{"compound": "cubic MnRuSiTa", "space_group": "#216", "method": "r2SCAN", "ε1 at 633 nm": 37, "imaginary dielectric function ε2(633 nm)": 15}
{"compound": "triclinic C₁₂H₂₆N₆O₈", "space_group": "#2", "method": "r2SCAN+rVV10", "splitting of the top two valence bands [eV]": 0.01}
{"compound": "orthorhombic NiRu₅Zr₆", "space_group": "#71", "method": "r2SCAN", "bulk modulus B0 [GPa]": 180}
{"compound": "tetragonal Ba₂NbS₄", "space_group": "#139", "method": "r2SCAN+rVV10", "Ba 5p electron count per atom (filled states)": 6.0, "occupied Ba 5p band center relative to the Fermi level [eV]": -13.27, "Nb 4d electron count per atom (filled states)": 4.0, "S 3p electron count per atom (filled states)": 5.0, "occupied S 3p band center relative to the Fermi level [eV]": -3.19}